{"compound": "*BNB → *BN + *B over Mo(110)", "method": "optB88-vdW//rev-vdW-DF2", "remark": "the same calculation in rev-vdW-DF2 missed its lab check", "E_TS − E_IS, with the adsorbed reactant as initial state [eV]": 1.19}